Simulation summary

Calculations on the reaction O-AlMeCl* + H2O + H2O → O-AlCl(OH)* + CH4 + H2O (co-reactant's ligand exchange; following O-H* + AlMe2Cl → O-AlMeCl* + CH4; the grafted Al is bonded to one O and one OH of the surface) on α-cristobalite SiO2(101) with 4.9 single silanols per nm² (1.63 nm² cell) with rev-vdW-DF2//r2SCAN+rVV10 (remark: r2SCAN+rVV10 missed its lab check on barriers) yield an activation barrier (from the adsorbed state) of 1.00 eV, a transition-state energy (relative to the separated reactants) of -0.60 eV, a reverse barrier (from the adsorbed products) of 1.70 eV and an overall barrier (largest rise from any state to a later one, desorption included) of 1.61 eV.
Calculations on the reaction GeH4(g) + Cl* → H* + GeH3Cl(g) (exchange with a surface group; the two bonds swap partners) at a surface Si atom on Cl-terminated Si(001)-(2×1) under −1.5% biaxial strain (2.29 nm² supercell) with ωB97M-V//r2SCAN+rVV10 (remark: not checked against measurements) yield an activation barrier (from the adsorbed state) of 1.76 eV, a transition-state energy (relative to the separated reactants) of 1.59 eV and a reverse barrier (from the adsorbed products) of 1.41 eV.